{"formula": "Fe3GaN", "sg": "Cmcm", "xc": "r²SCAN", "magnetisation μ0M [T]": 0.51, "spin polarisation P(EF) [%]": -21}
{"formula": "Cr4VTe8 (chromium vanadium telluride)", "sg": "P-3m1, trigonal", "xc": "r²SCAN+rVV10", "magnetisation μ0M [T]": 0.48, "spin polarisation P(EF) [%]": 52}
{"formula": "Yb2Pt(BO3)2", "sg": "P-1, triclinic", "xc": "r²SCAN", "magnetisation μ0M [T]": 0.17, "spin polarisation P(EF) [%]": -100}
{"formula": "CuV2F12 (copper vanadium fluoride)", "sg": "P-1, triclinic", "xc": "r²SCAN+rVV10", "magnetisation μ0M [T]": 0.065}
{"formula": "Li3V2(PO4)3", "sg": "P2_1/c, monoclinic", "xc": "r²SCAN+U", "magnetisation μ0M [T]": 0.21}
{"formula": "Zn2NiSeO6", "sg": "C2/c, monoclinic", "xc": "r²SCAN+U", "magnetisation μ0M [T]": 0.22}
{"formula": "C18H32MnN2O8P2", "sg": "P-1, triclinic", "xc": "r²SCAN+rVV10", "magnetisation μ0M [T]": 0.10}
{"formula": "NaSr2OsO6 (sodium strontium osmium oxide)", "sg": "P2_1/c, monoclinic", "xc": "r²SCAN", "magnetisation μ0M [T]": 0.087, "spin polarisation P(EF) [%]": 100}